When Hf2TiTaS2Te5Se [Pm] is calculated with HSE06+D3(BJ), the density of electronic states g(E) within roughly 0.4 eV on either side of the Fermi level is 0.345 states/eV per atom. When In substituting for Mg in SrCa2MgAu4 [R-3m] (1 in 4) is calculated with PBEsol, the density of electronic states g(E) within roughly 0.4 eV on either side of the Fermi level is 0.510 states/eV per atom. When Fe_Zn^× in MnFe2ZnN [P4/mmm] (30 atoms per supercell) is calculated with PBEsol, the density of electronic states g(E) within roughly 0.4 eV on either side of the Fermi level is 0.964 states/eV per atom, the spin polarization near E_F is -19.79 %, the total magnetic moment per cell is 28.16 μ_B and the largest local magnetic moment (spin contribution) is 3.057 μ_B. We ran r²SCAN+SOC on BaAu2SnSb [I-4m2] and found that its density of electronic states g(E) within roughly 0.4 eV on either side of the Fermi level is 0.382 states/eV per atom. We ran r2SCAN on Ta_Hf in Hf2Zr3Sb3 [P63/mcm] (1 of 8 replaced) and found that its density of electronic states g(E) within roughly 0.4 eV on either side of the Fermi level is 0.778 states/eV per atom. When V_Ni^× (site 1 of 2) in Ni2CuAl3 [P21/m] (24 atoms per supercell) is calculated with TM, the density of electronic states g(E) within roughly 0.4 eV on either side of the Fermi level is 0.307 states/eV per atom. When Ag substituting for Si in Ru2Si [Pnma] (1 in 8) is calculated with GAM, the density of electronic states g(E) within roughly 0.4 eV on either side of the Fermi level is 0.968 states/eV per atom. We ran HSE06 on CaMgIn [I4/mmm] and found that its density of electronic states g(E) within roughly 0.4 eV on either side of the Fermi level is 0.492 states/eV per atom. When Mn4NiPd19Ga4 [I4/mmm] is calculated with LDA, the density of electronic states g(E) within roughly 0.4 eV on either side of the Fermi level is 0.914 states/eV per atom, the spin polarization near E_F is 5.55 % and the largest local magnetic moment (spin contribution) is 3.647 μ_B. We ran MS-PBEl on WIr2Al [P4/mmm] and found that its density of electronic states g(E) within roughly 0.4 eV on either side of the Fermi level is 0.282 states/eV per atom. When Sr_Ti in anti-rutile dititanium nitride (1 of 16 replaced) is calculated with OFR2, the density of electronic states g(E) within roughly 0.4 eV on either side of the Fermi level is 0.581 states/eV per atom. We ran r2SCAN on Al_Be (next to 10 Be, 1 Ni and 3 Zn) in Be6NiZn [R-3m] (1 of 24 replaced) and found that its density of electronic states g(E) within roughly 0.4 eV on either side of the Fermi level is 0.174 states/eV per atom.